Computed values

non-crystalline HfO₂ layer over a non-crystalline InGaZnO₄ underlayer, added Sn atom (bonded to 6 O at 2.02 to 2.15 Å; 3.3 Å into the amorphous InGaZnO4 from the interface) at Sn on Ga's site (charge +1; 3.3 Å into the amorphous InGaZnO4 from the interface) in a stack / DFT-HSE06 (remark: one small model of the interface; includes a wider rearrangement of the stack) / intrinsic-atomic-orbital (IAO) charge of Sn (ground state) 1.76 e